Computed values

With r2SCAN+rVV10, we obtain for the reaction GeH4(g) + H* → GeH3* + H2(g) (exchange with a surface group; the molecule's Ge atom gives one of its own H atoms to the leaving group, and takes the surface's) at a surface Si atom on H-covered Si(001)-2×1 (2.36 nm² cell) a ΔZPE‡ (transition state minus adsorbed state) of -0.12 eV, a zero-point vibrational energy (ZPVE) correction to the TS energy, relative to the separated reactants of -0.09 eV, a change in the pre-reaction adsorption energy on including ZPE of 0.03 eV and a ZPE(separated products) − ZPE(separated reactants) of -0.10 eV.
With r2SCAN+rVV10, we obtain for the reaction O-H* + O-Zr(NMe2)3* → (O)2Zr(NMe2)2* + HNMe2 (later ligand exchange; following O-H* + Zr(NMe2)4 → O-Zr(NMe2)3* + HNMe2; the grafted Zr is bonded to one O of the surface) on amorphous SiO<sub>2</sub> with a surface OH concentration of 4.1 per nm² (in-plane supercell area 1.45 nm²) (remark: one patch of a glass that a learned potential made) a change in activation barrier due to zero-point energy of -0.08 eV.